Simulation summary

Task: estimate the TASK result for an O vacancy with 2 N in place of 2 O beside it near the interface of monoclinic HfO2(001) on amorphous SiO2 (located in the monoclinic-phase HfO2, 0.7 Å off interface #1) (remark: one site in one model; a metastable level in HSE06; involves a charge at which two N have bonded as N2 or its anion; the defect moves or rebonds away from this site; a nearby site is lower; a lower state of another sort isn't counted; the same calculation in HSE06 missed its lab check).
Answer: CTL (+4/+3) relative to the m-HfO2 VBM 0.56 eV